[revTPSS] Ru5Nb4Ta [#10], +1.6% strain applied along the [001] axis: N(E) within ~0.2 eV of EF = 0.667 states/eV per atom